Calculated properties

Task: estimate the DFT (LDA) result for ScIrCoIn (F-43m).
Answer: near-Fermi-level density of states (DOS, window half-width ≈ 0.2 eV) 0.370 states/eV per atom and mean Fermi velocity ⟨v_F⟩ 3.121 10⁵ m/s

Task: estimate the DFT (LDA) result for chalcopyrite-type CuPN2 (uniaxially strained by -1.2% along [001]).
Answer: volume 9 A^3/atom